DFT results

Task: estimate the LAK on r²SCAN geometries result for an O atom (bonded to 3 In and 1 Zn; 2.94 Å from the defect) at interstitial H (charge +1; as a hydroxyl; nearest metals In at 2.6 Å, In at 2.8 Å, In at 2.9 Å, In at 2.9 Å and In at 3.1 Å) in amorphous In-Zn oxide (In:Zn = 5:1) (remark: such values missed their lab check; a learned potential made the glass).
Answer: quadrupole coupling C_Q of ¹⁷O 2.74 MHz

Q: What does DFT (r2SCAN) give for an O atom (bonded to 2 In and 1 Ga; 3.15 Å from the defect) at interstitial H (charge -1; as a hydroxyl; nearest metals In at 2.4 Å, In at 2.7 Å, In at 2.8 Å, Ga at 2.9 Å and In at 3.4 Å) in amorphous In-Ga-Zn oxide (In:Ga:Zn = 10:1:1) (remark: such values missed their lab check; a learned potential made the glass; the structure isn't a minimum in HSE06; it may ionize in a larger cell; metals trap two of the electrons, and in HSE06 such forms are almost never as stable as charge +1; includes a lasting rearrangement of the glass)?
A: The quadrupole coupling C_Q of ¹⁷O is 5.44 MHz and the field-gradient asymmetry η is 0.64.